Simulation summary

With transition-state theory on r2SCAN+rVV10, we obtain for the reaction HfCl4 → HfCl3* + Cl* at a full inhibitor layer of hexafluoroacetylacetone (enol) (bound by Hhfac → C5HO2F6* + ½ H2; 2.0 per nm²) on bare W(110) (1.48 nm² cell, gas at 10 Pa) (remark: not checked against measurements; an unconfirmed saddle; the product can fall back, so it assumes a further step that takes 1 s; with estimated vibrations) a log10 of the net rate per site in s⁻¹ at 150 °C, ignoring competing reactions of 4.1, a log10 of the net rate per site in s⁻¹ at 250 °C, ignoring competing reactions of 1.6 and a log10 of the net rate per site in s⁻¹ at 350 °C, ignoring competing reactions of -0.9.

Calculations on the reaction O-H* + AlCl3 → O-AlCl2* + HCl (first ligand exchange) on hydroxylated monoclinic HfO2(-111), with 2.3 terminal OH and 2.3 bridging OH per nm² (1.31 nm² cell) with RPBE//r2SCAN+rVV10 (remark: not checked against measurements; other bonds change too) yield a reactant adsorption energy (negative if bound) of -1.67 eV and a reaction energy from separated reactants to separated products of -0.83 eV.

With r2SCAN-D4//ωB97X-D3(BJ), we obtain for dissociative electron attachment to gas-phase WCl5(NH2) producing WCl5⁻ and NH2 (remark: not checked against measurements) a thermochemical threshold at 0 K of -0.74 eV.

With HSE06, we obtain for the (120) twin boundary in monoclinic ZrO2 (remark: from thin grains and few k-points, so it can be tenths of an eV off) a computed band gap of 5.25 eV, a highest occupied level relative to the bulk valence band maximum of 0.08 eV and a lowest unoccupied level relative to the bulk conduction band minimum of 0.10 eV.